- gas-phase dissociative ionization e⁻ + HfCp2(OH) → HfCp(OH) + Cp⁺ + 2 e⁻: B2GP-PLYP-D3(BJ)//ωB97X-D3(BJ) (remark: not checked against measurements) thermochemical threshold at 0 K 12.73 eV
- gas-phase dissociative ionization e⁻ + MoO2Cl2(py) → MoO2Cl(py)⁺ + Cl + 2 e⁻, py: pyridine: ωB97M-V//ωB97X-D3(BJ) (remark: not checked against measurements) thermochemical threshold at 0 K 10.18 eV
- F⁻ + CF<sub>3</sub>CH<sub>2</sub>CF<sub>2</sub>⁺ ion-pair channel of gas-phase CF<sub>3</sub>CH<sub>2</sub>CF<sub>3</sub> under electron impact, parent molecule: 1,1,1,3,3,3-hexafluoropropane: B2GP-PLYP-D3(BJ)//ωB97X-D3(BJ) (remark: not checked against measurements) thermochemical threshold at 0 K 10.19 eV
- gas-phase dissociative electron attachment e⁻ + Ge(NMe2) → Ge + NMe2⁻: PBE0-D3(BJ)//ωB97X-D3(BJ) (remark: not checked against measurements; an atom's spin-orbit lowering may be too small) thermochemical threshold at 0 K 2.73 eV
- the gas-phase dissociative electron attachment e⁻ + TiH4 → TiH3⁻ + H: r2SCAN-D4//ωB97X-D3(BJ) (remark: not checked against measurements) thermochemical threshold at 0 K 1.29 eV
- IrCl3⁺ + O + 2e⁻ channel in electron ionization of gaseous IrOCl3: PBE0-D3(BJ)//ωB97X-D3(BJ) (remark: not checked against measurements; a ground state's spin is unsure) thermochemical threshold at 0 K 13.14 eV
- the gas-phase ion-pair formation e⁻ + InMe2(NHMe) → InMe(NHMe)⁺ + CH3⁻ + e⁻: B2GP-PLYP-D3(BJ)//ωB97X-D3(BJ) (remark: not checked against measurements) thermochemical threshold at 0 K 8.80 eV
- gas-phase ion-pair formation e⁻ + BCl(NMe3) → BCl⁻ + NMe3⁺ + e⁻: ωB97M-V//ωB97X-D3(BJ) (remark: not checked against measurements) thermochemical threshold at 0 K 8.36 eV
- gas-phase dissociative electron attachment e⁻ + Ta(NtBu)(NMe2) → Ta(NtBu) + NMe2⁻: ωB97M-V//ωB97X-D3(BJ) (remark: not checked against measurements) thermochemical threshold at 0 K 3.20 eV
- gas-phase dissociative ionization e⁻ + SiMe(NMe2)2 → Si(NMe2)2⁺ + CH3 + 2 e⁻: B2GP-PLYP-D3(BJ)//ωB97X-D3(BJ) (remark: not checked against measurements) thermochemical threshold at 0 K 9.09 eV
- the gas-phase dissociative electron attachment e⁻ + SiClBr2 → SiClBr + Br⁻: B2GP-PLYP-D3(BJ)//ωB97X-D3(BJ) (remark: not checked against measurements) thermochemical threshold at 0 K -1.05 eV
- the gas-phase dissociative ionization e⁻ + TiCl3I → TiCl3⁺ + I + 2 e⁻: r2SCAN-D4//ωB97X-D3(BJ) (remark: not checked against measurements) thermochemical threshold at 0 K 11.36 eV
- F⁻ + Sn(NH<sub>2</sub>)<sub>3</sub>⁺ ion-pair channel of gas-phase SnF(NH<sub>2</sub>)<sub>3</sub> under electron impact: B2GP-PLYP-D3(BJ)//ωB97X-D3(BJ) (remark: not checked against measurements; a structure keeps a stray imaginary mode) thermochemical threshold at 0 K 8.20 eV
- F⁻ + B(NH<sub>2</sub>)⁺ ion-pair channel of gas-phase BF(NH<sub>2</sub>) under electron impact: CCSD(T)//ωB97X-D3(BJ) (remark: not checked against measurements) thermochemical threshold at 0 K 11.20 eV
- gas-phase dissociative ionization e⁻ + GeMeBr → GeBr + CH3⁺ + 2 e⁻: B2GP-PLYP-D3(BJ)//ωB97X-D3(BJ) (remark: not checked against measurements) thermochemical threshold at 0 K 12.41 eV
- gas-phase ion-pair formation e⁻ + PdCp(allyl) → Pd(allyl)⁺ + Cp⁻ + e⁻: PBE0-D3(BJ)//ωB97X-D3(BJ) (remark: not checked against measurements) thermochemical threshold at 0 K 7.73 eV
- the gas-phase ion-pair formation e⁻ + AlMe(nBu) → Al(nBu)⁺ + CH3⁻ + e⁻: CCSD(T)//ωB97X-D3(BJ) (remark: not checked against measurements) thermochemical threshold at 0 K 9.12 eV
- the gas-phase dissociative ionization e⁻ + Zr(SH)4 → Zr(SH)3 + SH⁺ + 2 e⁻: CCSD(T)//ωB97X-D3(BJ) (remark: not checked against measurements) thermochemical threshold at 0 K 14.17 eV
- Br⁻ + Rh(CO)<sub>3</sub>⁺ ion-pair channel of gas-phase RhBr(CO)<sub>3</sub> under electron impact: B2GP-PLYP-D3(BJ)//ωB97X-D3(BJ) (remark: not checked against measurements) thermochemical threshold at 0 K 7.57 eV
- e + AuO → Au+ + O- + e (ion-pair production, gas phase): ωB97M-V//ωB97X-D3(BJ) (remark: not checked against measurements; unsure, as CCSD(T) disagrees; includes a large, rough spin-orbit shift) thermochemical threshold at 0 K 9.59 eV
- the gas-phase ion-pair formation e⁻ + RuBr(CO)2 → Ru(CO)2⁺ + Br⁻ + e⁻: r2SCAN-D4//ωB97X-D3(BJ) (remark: not checked against measurements) thermochemical threshold at 0 K 7.87 eV
- gas-phase dissociative electron attachment e⁻ + BMe(NH2)2 → B(NH2)2 + CH3⁻: r2SCAN-D4//ωB97X-D3(BJ) (remark: not checked against measurements) thermochemical threshold at 0 K 4.23 eV
- gas-phase DEA channel C<sub>7</sub>F<sub>8</sub> + e⁻ → C<sub>6</sub>F<sub>5</sub>⁻ + CF<sub>3</sub>, parent molecule: octafluorotoluene: PBE0-D3(BJ)//ωB97X-D3(BJ) (remark: not checked against measurements) thermochemical threshold at 0 K 1.42 eV
- gas-phase electron-impact dissociative ionization IrI(CO)<sub>2</sub> + e⁻ → CO⁺ + IrI(CO) + 2e⁻: ωB97M-V//ωB97X-D3(BJ) (remark: not checked against measurements; includes a large, rough spin-orbit shift; a ground state's spin is unsure) thermochemical threshold at 0 K 16.41 eV